crystal  case  theory  remark  mean F-Ga ICOHP (added F bonded to 1 Ga) [eV]  mean F-Ga bond order ICOBI (added F bonded to 1 Ga)
slab of GaN(0001) passivated with OH on ¾ of its uppermost Ga atoms and H<sub>2</sub>O on the remaining ¼, after one-for-one replacement of OH by F to a coverage of 8.6 F/nm²  1.05 nm² surface cell  r2SCAN+rVV10  from a provisional projection; the polar slab has an unscreened field; the starting surface has a lower form  -6.81  0.62